{"formula": "clean RuAl(110)", "case": "surface Ru atom (bonded to 6 Al and 4 Ru, and to B and Cl of the adsorbate; 0.1 Å above the adsorbate-free surface's top heavy atom; one of 2 alike) beside reacted BCl3 (split into BCl2 (on Ru) and Cl (on Al and Ru)), θ = 1.00 nm⁻²", "xc": "PBEsol ΔSCF on r2SCAN+rVV10 geometries", "remark": "its lab check passed, but had no case like this; other products may be lower", "E_B(Ru 3d5/2) − E_B(substrate Ru 3d5/2) [eV]": 0.25}